Simulation summary

| crystal | system | theory | remark | result |
|---|---|---|---|---|
| amorphous SiO2 with 1.4 free OH per nm² | one impact of a neutral 5 eV F atom, incident along the normal, on a line that passes 0.34 Å from O 0.6 Å below the top and 1.46 Å from Si 1.2 Å below the top, slab at 0 K, at the moment of the greatest force on the projectile | r2SCAN molecular dynamics | the total energy wasn't well conserved; one trajectory, not a mean; a learned potential made the glass | E_k(projectile) 1.27 eV |
| (100)-oriented silicon with 13.5 × 10¹⁴ fluorine atoms/cm² added to its bare p(2×2) asymmetric-dimer surface | one impact of a neutral 25 eV Xe atom, incident along the normal, on a line that passes 0.72 Å from F 1.0 Å above the top and 1.81 Å from Si 0.2 Å below the top, slab at 0 K, depths below the host's highest atom, negative above it | r2SCAN molecular dynamics | the total energy wasn't well conserved; one trajectory, not a mean | kinetic energy carried by the projectile 63.8 fs into the trajectory 8.99 eV; kinetic energy carried by the projectile 82.7 fs into the trajectory 6.31 eV; kinetic energy carried by the projectile 191.1 fs into the trajectory 1.89 eV; kinetic energy carried by the projectile 350.1 fs into the trajectory 0.98 eV; kinetic energy carried by the projectile 551.1 fs into the trajectory 1.72 eV; kinetic energy carried by the projectile 698.1 fs into the trajectory 2.13 eV |
| pristine (100)-oriented Si₀.₅Ge₀.₅ surface with p(2×2)-ordered asymmetric dimers | one impact of a neutral 50 eV Ar atom, incident along the normal, on a line that passes 0.80 Å from Ge at the top and 1.81 Å from Ge 1.5 Å below the top, slab at 0 K, depths below the host's highest atom, negative above it | r2SCAN molecular dynamics | one trajectory, not a mean | kinetic energy carried by the projectile 24.1 fs into the trajectory 20.05 eV; kinetic energy carried by the projectile 30.4 fs into the trajectory 23.17 eV; kinetic energy carried by the projectile 42.5 fs into the trajectory 23.64 eV; kinetic energy carried by the projectile 75.5 fs into the trajectory 0.59 eV; kinetic energy carried by the projectile 198.7 fs into the trajectory 0.45 eV; kinetic energy carried by the projectile 276.7 fs into the trajectory 0.60 eV |